formula, case, method, remark, result
PFO adsorbed on Ru(0001), -, rev-vdW-DF2, -, shortest bond from adsorbate O to surface Ru 2.14 Å; shortest bond from adsorbate P to surface Ru 2.30 Å; O-P bond length within the adsorbate 1.56 Å; P-F bond length within the adsorbate 1.59 Å
methanol on the bare RuAl(110) surface, "coverage 1.00 per nm², intact", vdW-DF2, -, shortest bond from adsorbate O to surface Ru 2.42 Å
"tricarbonyl(1,3-cyclohexadiene)ruthenium adsorbed on bare RuO2(110)", "coverage 0.85 per nm², intact", r2SCAN+rVV10, "partly dissociated, with a bond stretched by over 18%; the slab's magnetism is unchecked; the slab's magnetism is probably much exaggerated", shortest bond from adsorbate O to surface Ru 2.13 Å; shortest bond from adsorbate C to surface O 1.33 Å; largest change in Ru-C bond length on adsorption 1.432 Å; largest change in C-O bond length on adsorption 0.094 Å; largest change in C-C bond length on adsorption -0.089 Å